Within r²SCAN, the Zr_{Hf}-Oᵢ complex in monoclinic HfO₂ (charge +2, atom: Hf with 8 O at 2.04 to 2.27 Å, 2.3 Å from the defect) is found to have a Bader charge of Hf (ground state) of 2.62 e and a change in the Bader charge of Hf (from the perfect crystal) of -0.03 e.